When Li2BaSe2 in P-3m1 (on the lattice of Li2BaS2) is calculated with PBE0, the computed smallest direct gap is 4.325 eV.

We ran r²SCAN on B1 AlN ((001) plane strained biaxially by +0.5%) and found that its energy relative to the unstrained cell is 0.597 meV/atom and its mean in-plane stress, positive in tension is 2.519 GPa.

When Al2B4AsP3Sb2 in Cm is calculated with MVS, the hole mass (harmonic mean over directions) is 0.281 m_e.

We ran GGA-PBEsol on InAlSTe in Pm (-0.5% biaxial strain in the (001) plane) (remark: without LO-TO splitting) and found that its top optical phonon is 414 cm⁻¹.

When intermetallic ZrRh2Ga in I4/mmm is calculated with GGA-PBEsol, the resistivity at 300 K is 15.6 μΩ cm.

When Ir2Al2Ge (iridium aluminum germanide) in P-3m1 is calculated with MACE-MPA-0 (machine-learned potential), the shear modulus (Hill average) is 70.94 GPa, the Young's modulus (Hill average) is 188.7 GPa, the elastic constant C11 is 277.3 GPa, the elastic constant C12 is 144.4 GPa, the elastic constant C13 is 145.0 GPa and the elastic constant C33 is 242.6 GPa.

When LuSi in Cmcm (on the lattice of HfSi) is calculated with LDA, the density of states within about 0.2 eV of the Fermi level is 0.599 states/eV per atom.

We ran GGA-PBEsol on In6WO12 (indium tungsten oxide) in R-3 (-3.6% [0001] uniaxial strain, lateral dimensions fixed) and found that its lowest optical phonon at the zone centre (negative if imaginary) is 88.65 cm⁻¹, its mean electronic relative permittivity is 5.365, its long-wavelength refractive index (mean over directions) is 2.316 and its birefringence (extraordinary less ordinary index) is -0.089.

When intermetallic LaTiPt2Al in I-4m2 is calculated with GGA-PBEsol, the lowest optical phonon at the zone centre (negative if imaginary) is 90.81 cm⁻¹, the resistivity from phonons at 300 K (in the basal plane) is 56.55 μΩ cm, the resistivity from phonons at 300 K (along c) is 226.0 μΩ cm, the electron-phonon coupling constant λ is 0.543 and the electrons' mean free path at 300 K is 2.394 nm.

When Zn2CdGe3As6 in C2 is calculated with GGA-PBEsol, the energy of formation is -0.06 eV per atom.

When InAl2N3 (indium aluminum nitride) in Imm2 ((010) plane strained biaxially by -0.5%) is calculated with GGA-PBEsol, the energy relative to the unstrained cell is 0.764 meV/atom and the mean in-plane stress, positive in tension is -1.843 GPa.

We ran r²SCAN+D3(BJ) on CuC2NH2Br in P-1 ((010) plane strained biaxially by +2.4%) and found that its lowest optical phonon at the zone centre (negative if imaginary) is 46.27 cm⁻¹.